DFT results

Within r2SCAN+rVV10, a Xe atom (in FXe; bonded to F, and to O of the surface) of reacted XeF2 (split into FXe (on O) and F (on In)) on (111)-oriented bixbyite In2O3 with a bare surface (adsorbate coverage of 0.56 per nm²) (remark: other products may be lower) is found to have a bond length Xe-F of 2.02 Å, a bond length Xe-O (to the surface) of 2.10 Å and a height above the adsorbate-free surface's top heavy atom of 2.2 Å.